Computed values

When Tl2MgMnCl6 (No. 14) is calculated with r²SCAN+U+rVV10, the Tl 6s PDOS per atom integrated over occupied states is 2.0, the VBM-referenced center of mass of the occupied Tl 6s partial DOS is -2.79 eV, the Tl 6p PDOS per atom integrated over occupied states is 0.7, the Mn 3d PDOS per atom integrated over occupied states is 5.2, the VBM-referenced center of mass of the occupied Mn 3d partial DOS is -2.58 eV and the Cl 3p PDOS per atom integrated over occupied states is 5.6.
When BaAu2Ge2 (No. 139) is calculated with r²SCAN, the Ba 5p PDOS per atom integrated over occupied states is 6.0, the occupied Ba 5p band center relative to the Fermi level is -13.47 eV, the Au 5d PDOS per atom integrated over occupied states is 9.6, the occupied Au 5d band center relative to the Fermi level is -4.92 eV, the Ge 4s PDOS per atom integrated over occupied states is 1.7 and the occupied Ge 4s band center relative to the Fermi level is -8.17 eV.